Within r²SCAN+rVV10, a Si dangling bond (backed by two Si and one Ge, a model of the Pb1 centre) near the interface of Si0.5Ge0.5(001)/SiO2 interface with Si0.5Ge0.5 pseudomorphically strained to Si (1.0 Å into the Si0.5Ge0.5 from interface 1, total charge 0, reaction: Si• + HF → Si-F + H) (remark: one path at one site in one model; a route with other bond changes is lower; the released atom ends up bonded, not free; not checked against measurements) is found to have an energy of the transition state with respect to the neutral dangling bond plus free HF of 1.34 eV.
a Ga DB (As_2O back-bonded) near Al2O3/GaAs(001) with Ga termination (0.5 Å into the GaAs from interface 2, the lower cation-terminated (001) face of GaAs against Al2O3, total charge 0, reaction: Ga• + HF → Ga-F + H) was studied in RPBE (remark: one path at one site in one model; the released atom ends up bonded, not free; the top is that of the reactants' approach, before the bond breaks; not checked against measurements), where its energy of the transition state with respect to the neutral dangling bond plus free HF equals 0.73 eV.